First-principles data

Co-doped Σ13 (431)[-111] symmetric tilt GB in fcc Cu, on Cu sites, solute coverage 1.02 atoms/nm² by LDA + Landauer transport (remark: the same calculation in r2SCAN missed its lab check on pure metals' clean boundaries; the functionals differ widely on the added resistance; what a magnetic solute adds depends strongly on the functional; may not be converged) => spin-up areal resistance 0.302 fΩ m², specific resistance of the spin-down channel 0.716 fΩ m²
Σ3 (111)[1-10] symmetric tilt grain boundary of CsCl-structured RuAl with substitutional Mn on Al sites, GB solute coverage = 6.49 atoms nm⁻² by LDA + Landauer transport (remark: the same calculation in r2SCAN missed its lab check on pure metals' clean boundaries; the solute hardly binds there; the solute's site lies off the boundary plane; what a magnetic solute adds depends strongly on the functional; may not be converged) => spin-up areal resistance 4.18 fΩ m², specific resistance of the spin-down channel 3.17 fΩ m²